First-principles data

- CrNi5C2N2 (space group Cm), at 1.5 GPa: DFT-LDA theoretical energy gap 0.0 eV